At the DFT (r2SCAN) level, Pd2LaSrAs2 (#44) (remark: doubtful) shows a mixing energy relative to LaPdAs and SrPdAs in the P63/mmc structure of -10.28 meV per atom.